We ran DFT-r2SCAN on VN [Fm-3m] and found that its density of states at the Fermi level is 0.867 states/eV per atom and its mean Fermi velocity is 4.458 10⁵ m/s.
We ran DFT-PBE on bcc Mo and found that its density of states at the Fermi level is 0.604 states/eV per atom, its mean Fermi velocity is 7.955 10⁵ m/s, its shear modulus (Hill average) is 120.2 GPa, its Young's modulus (Hill average) is 312.4 GPa, its elastic constant C11 is 463.2 GPa and its elastic constant C12 is 157.6 GPa. Experiment gives it a shear modulus of 125.6 GPa, a Young's modulus of 324 GPa (bcc), a C11 of 463.7 GPa (bcc, 298 K) and a C12 of 172.4 GPa (single crystal, 298 K, adiabatic).
We ran DFT-PBEsol on NbO₄Ti [Cmmm, no. 65] and found that its density of states at the Fermi level is 0.635 states/eV per atom.
We ran DFT-PBE on CoGePtSi [Pmn2₁, no. 31] and found that its density of states at the Fermi level is 0.198 states/eV per atom.
When AsNi₂Si [Pmn2₁, no. 31] (on the lattice of Ni2GaAs) is calculated with DFT (LDA) (remark: doubtful), the density of states at the Fermi level is 0.417 states/eV per atom.
We ran DFT (LDA) on S₂Se₂VW [P3m1, no. 156] (on the lattice of WMoS2Se2) and found that its density of states at the Fermi level is 0.649 states/eV per atom and its largest spin moment on one atom is 0.000 μB.
When fcc Pt (+2.4% biaxial strain in the (111) plane, other dimensions held) is calculated with PBE+SOC, the density of states at the Fermi level is 1.650 states/eV per atom and the mean Fermi velocity is 3.696 10⁵ m/s.
We ran DFT (LDA) on Ag₂Ir₃Pt [P4mm, no. 99] and found that its density of states at the Fermi level is 0.743 states/eV per atom.
We ran r2SCAN+rVV10 on NbSeTe [R3m, no. 160] (on the lattice of MoSeTe) and found that its density of states at the Fermi level is 1.057 states/eV per atom and its mean Fermi velocity is 2.565 10⁵ m/s.
We ran DFT-r2SCAN on CeGd₃O₄ [Amm2, no. 38] (at 5 GPa) and found that its density of states at the Fermi level is 0.414 states/eV per atom, its spin polarisation near the Fermi level is 61.53 % and its largest spin moment on one atom is 7.010 μB.
When rock-salt NTi [Fm3̄m, no. 225] (+1% uniaxial strain along [001]) is calculated with DFT-PBE, the density of states at the Fermi level is 0.415 states/eV per atom and the mean Fermi velocity is 7.220 10⁵ m/s.
We ran DFT-PBEsol on C₃NTa₄ [Fmm2, no. 42] (+2.25% shear strain between [100] and [010]) and found that its density of states at the Fermi level is 0.615 states/eV per atom, its energy relative to the unstrained cell is 2.346 meV/atom and its shear stress is 2.995 GPa.
We ran vdW-DF on AgMnO2 [P63/mmc] (on the lattice of AgNiO2) and found that its density of states at the Fermi level is 0.634 states/eV per atom, its spin polarisation near the Fermi level is -73.52 % and its largest spin moment on one atom is 2.073 μB.
We ran DFT-PBE on BaO₆SrTa₂ [P4/mmm, no. 123] (-1.6% uniaxial strain along [100]) (remark: doubtful: the k-mesh, or the interpolation on it, may be too coarse) and found that its density of states at the Fermi level is 0.255 states/eV per atom.
When CSi₃ [P4̄m2, no. 115] (at 3 GPa) is calculated with DFT (LDA), the density of states at the Fermi level is 0.127 states/eV per atom.
We ran DFT-PBE on VBN2 [P-6m2] (remark: not the ground state) and found that its density of states at the Fermi level is 0.372 states/eV per atom, its mean Fermi velocity is 2.892 10⁵ m/s, its spin polarisation near the Fermi level is 62.02 % and its largest spin moment on one atom is 1.844 μB.
When MoSi₂V [Cmmm, no. 65] is calculated with LDA (VWN), the density of states at the Fermi level is 0.767 states/eV per atom and the mean Fermi velocity is 4.733 10⁵ m/s.
When C₄HfTa₃ [Pmmm, no. 47] is calculated with optB88-vdW (remark: doubtful: the k-mesh, or the interpolation on it, may be too coarse), the density of states at the Fermi level is 0.336 states/eV per atom.
When NiNbMo2 [Fm-3m] is calculated with DFT-PBEsol, the density of states at the Fermi level is 1.715 states/eV per atom.
When CuO₂Zn [P3m1, no. 156] is calculated with DFT-PBE, the density of states at the Fermi level is 0.631 states/eV per atom and the mean Fermi velocity is 2.275 10⁵ m/s.
When H₃InZn [Pm3̄m, no. 221] is calculated with DFT-PBEsol, the density of states at the Fermi level is 0.171 states/eV per atom.
We ran DFT-PBE on O₄TaV [Cmmm, no. 65] (+0.8% biaxial strain in the (001) plane) and found that its density of states at the Fermi level is 0.431 states/eV per atom, its spin polarisation near the Fermi level is 94.25 %, its largest spin moment on one atom is 1.755 μB, its energy relative to the unstrained cell is 1.308 meV/atom and its mean in-plane stress, positive in tension is 2.803 GPa.
When HfCl3 [P-31m] is calculated with rVV10, the density of states at the Fermi level is 0.739 states/eV per atom.
We ran vdW-DF2 on Al2HgSn [Cm] and found that its density of states at the Fermi level is 0.436 states/eV per atom.
When Ag₄La₃Sc [Im3̄m, no. 229] is calculated with DFT-PBE, the density of states at the Fermi level is 0.921 states/eV per atom.
When Ir₂Pb₂Tl [P3̄m1, no. 164] (-1.2% uniaxial strain along [0001]) is calculated with DFT-PBEsol, the density of states at the Fermi level is 0.337 states/eV per atom, the energy relative to the unstrained cell is 0.757 meV/atom and the uniaxial stress, positive in tension is -0.961 GPa.
We ran optB88-vdW on BiCuH₄ [Cmmm, no. 65] (at 8 GPa) and found that its density of states at the Fermi level is 0.205 states/eV per atom.
When AgAu₇ [Pmmm, no. 47] is calculated with DFT-PBEsol, the density of states at the Fermi level is 0.288 states/eV per atom.
We ran DFT (LDA) on CrO₆Re [P4/mmm, no. 123] and found that its density of states at the Fermi level is 0.319 states/eV per atom.
When Au₃CuSn₄ [P3̄m1, no. 164] (+2% biaxial strain in the (0001) plane) is calculated with PW91, the density of states at the Fermi level is 0.359 states/eV per atom.
When La₂O₆ScTi [I4/m, no. 87] is calculated with PW91, the density of states at the Fermi level is 0.523 states/eV per atom.
When 1T-PtSe₂ [P3̄m1, no. 164] is calculated with vdW-DF-cx, the density of states at the Fermi level is 0.240 states/eV per atom, the mean Fermi velocity is 3.533 10⁵ m/s, the shear modulus (Hill average) is 32.73 GPa, the Young's modulus (Hill average) is 82.81 GPa, the elastic constant C11 is 170.1 GPa and the elastic constant C12 is 61.31 GPa.